ordered Mg$_{0.5}$Zn$_{0.5}$O in P3m1, neutral Zn vacancy, 36-atom supercell by DFT (r2SCAN) -> total spin moment per cell 2 μ_B, maximum local spin moment 0.265 μ_B
anatase HfO2 in I41/amd, neutral Hf vacancy, 30-atom cell by DFT (r2SCAN) -> total spin moment per cell 4 μ_B, maximum local spin moment 0.625 μ_B
PbO, Al dopant on a Pb site in a sheet, 25% Al-doped by DFT (r2SCAN) -> total spin moment per cell 1 μ_B, maximum local spin moment 0.144 μ_B
ordered Al$_{0.6}$Ga$_{0.4}$N in R$\bar{3}$m, Si dopant on a Ga site, 25% Si-doped by PBE+D3 (remark: doubtful: the run may have ended in a false, metastable or unconverged electronic or spin state) -> total spin moment per cell 0.000 μ_B, maximum local spin moment 0.000 μ_B
ordered AlAs$_{0.5}$Sb$_{0.5}$ in R3m, neutral Al vacancy (next to 1 As and 3 Sb), 28-atom supercell by DFT-PBEsol (remark: doubtful) -> total spin moment per cell 0.103 μ_B, maximum local spin moment 0.008 μ_B
YSi$_{2}$NbO$_{8}$ in I$\bar{4}$m2, Ga dopant on a Si site (site 1 of 2), 25% Ga-doped by DFT-PBE -> total spin moment per cell 0.999 μ_B, maximum local spin moment 0.119 μ_B
ordered Ge$_{0.75}$Si$_{0.25}$O$_{2}$ in P2/m, N dopant on an O site (site 3 of 4), 12.5% N-doped by DFT (LDA) -> total spin moment per cell 1 μ_B, maximum local spin moment 0.869 μ_B
Ni$_{2}$Cu$_{3}$ in R$\bar{3}$m, Pt dopant on a Ni site, 7.14% Pt-doped by DFT (LDA) (remark: doubtful) -> total spin moment per cell 0.006 μ_B, maximum local spin moment 0.001 μ_B
BeO in P4$_{2}$/mnm, Ga dopant on a Be site, 1 out of 16 by revTPSS -> total spin moment per cell 0.969 μ_B, maximum local spin moment 0.296 μ_B
MnBi$_{2}$Te$_{4}$, Ge dopant on a Mn site in a sheet, 1 out of 4 by DFT-PBE -> total spin moment per cell 15 μ_B, maximum local spin moment 4.091 μ_B
NaCu$_{3}$TiSe$_{4}$ in P$\bar{4}$3m, Mg dopant on a Na site, 1 out of 4 by DFT-PBE -> total spin moment per cell 0.979 μ_B, maximum local spin moment 0.172 μ_B
willemite-II Si$_{3}$N$_{4}$ in I$\bar{4}$3d, In dopant on a Si site, 8.33% In-doped by DFT (LDA) -> total spin moment per cell 1 μ_B, maximum local spin moment 0.074 μ_B
3C-SiC in F$\bar{4}$3m, Al dopant on a Si site, 1 out of 16 by DFT-PBE (remark: doubtful) -> total spin moment per cell 0.048 μ_B, maximum local spin moment 0.002 μ_B
Ba2AlTaO6 in P4/mmm, Sn substituting for Al, 1 in 4 by DFT-PBEsol (remark: doubtful) -> total spin moment per cell 0.109 μ_B, maximum local spin moment 0.021 μ_B
ordered Hf$_{0.5}$Zr$_{0.5}$S$_{2}$ in P$\bar{3}$m1, As dopant on a S site (next to 3 Hf), (0001)-oriented, in-plane biaxial strain of +1.5%, 1 of 16 sites doped by hybrid DFT (HSE06) (remark: doubtful) -> total spin moment per cell 0.500 μ_B, maximum local spin moment 0.155 μ_B
TiSi$_{2}$O$_{6}$ in C2, P dopant on an O site (site 3 of 3), 4.17% P-doped by DFT-PBE -> total spin moment per cell 1 μ_B, maximum local spin moment 0.353 μ_B
Ga4TeSSe2 in P3m1, Br substituting for S, 1 in 4 by r²SCAN+D3(BJ)-ATM (remark: doubtful: the moment doesn't fit the electron count, so bands are partly filled on this k-mesh) -> total spin moment per cell 0.556 μ_B, maximum local spin moment 0.035 μ_B
H-LaBO$_{3}$ in P2$_{1}$/m, N dopant on an O site (site 1 of 2), 1 out of 18 by RPBE -> total spin moment per cell 1 μ_B, maximum local spin moment 0.763 μ_B
K$_{2}$PtS$_{2}$ in C2/m, Fe dopant on a Pt site, 1 out of 7 by DFT-PBE -> total spin moment per cell 2 μ_B, maximum local spin moment 1.897 μ_B
EuGaAl$_{2}$As in P3m1, Hg dopant on an Al site (7-fold site), 1 out of 12 by DFT (r2SCAN) -> total spin moment per cell 41.63 μ_B, maximum local spin moment 6.786 μ_B
L12 NiPt3 in Pm-3m, Zn substituting for Pt, 16.7% Zn by DFT-PBEsol (remark: doubtful) -> total spin moment per cell 1.934 μ_B
NaAg$_{3}$Li$_{4}$S$_{4}$ in P$\bar{4}$3m, Pb dopant on a Li site (site 1 of 2), 12.5% Pb-doped by DFT-PBE (remark: doubtful) -> total spin moment per cell 0.173 μ_B, maximum local spin moment 0.013 μ_B
Sc$_{2}$AlN$_{3}$ in P$\bar{3}$m1, Si dopant on a N site (next to 3 Al and 3 Sc), 8.33% Si-doped by DFT-PBEsol (remark: doubtful) -> total spin moment per cell 0.383 μ_B, maximum local spin moment 0.065 μ_B
ordered In$_{0.75}$Ga$_{0.25}$N in P3m1, neutral N vacancy (site 2 of 4), 32-atom supercell by DFT (LDA) (remark: doubtful) -> total spin moment per cell 0.000 μ_B, maximum local spin moment 0.000 μ_B
Sr$_{2}$BN$_{2}$Br in R$\bar{3}$m, neutral Sr vacancy, 24-atom supercell by DFT-PBEsol -> total spin moment per cell 2.001 μ_B, maximum local spin moment 0.308 μ_B
CdZnSeTe in P3m1, neutral Cd-on-Te antisite, 36-atom cell by DFT-PBE (remark: doubtful: the moment doesn't fit the electron count, so bands are partly filled on this k-mesh) -> total spin moment per cell 0.996 μ_B, maximum local spin moment 0.086 μ_B
GeSi$_{2}$N$_{4}$ in Imma, C dopant on a N site (next to 1 Ge and 3 Si), 1 out of 16 by r²SCAN+D3(BJ) -> total spin moment per cell 1 μ_B, maximum local spin moment 0.333 μ_B
ordered In$_{0.5}$Ga$_{0.5}$S in P$\bar{6}$m2, Mg dopant on an In site, 1 out of 8 by PBE0 (remark: doubtful) -> total spin moment per cell 0.500 μ_B, maximum local spin moment 0.106 μ_B
BaAu$_{2}$O$_{4}$ in I4$_{1}$/a, neutral Ba vacancy, 28-atom supercell by DFT (LDA) -> total spin moment per cell 1.956 μ_B, maximum local spin moment 0.116 μ_B
NaLiClBr in R3m, neutral Li vacancy, 28-atom cell by AM05 (remark: doubtful: the moment doesn't fit the electron count, so bands are partly filled on this k-mesh) -> total spin moment per cell 0.828 μ_B, maximum local spin moment 0.112 μ_B
ordered Sn$_{0.25}$Ge$_{0.75}$O$_{2}$ in P2, neutral Ge vacancy (site 1 of 3), 24-atom supercell by DFT (r2SCAN) -> total spin moment per cell 4 μ_B, maximum local spin moment 0.644 μ_B
Li$_{2}$MnF$_{4}$ in Cmmm, neutral Mn antisite on the Li site, 28-atom supercell by DFT-PBE -> total spin moment per cell 24 μ_B, maximum local spin moment 4.917 μ_B